Calculated properties

When the CaZn2GaAl (100) surface in Imm2, No. 44 (t_film = 8.1 Å) is calculated with HSE06 hybrid DFT (remark: doubtful: it includes the strain energy of another functional's geometry), the γ_surf is 1.1 J/m2.
When the (110) surface of L10 FeNi in P4/mmm (3.5 Å film) is calculated with MACE-MPA-0 (machine-learned potential), the γ_surf is 2.1 J/m2.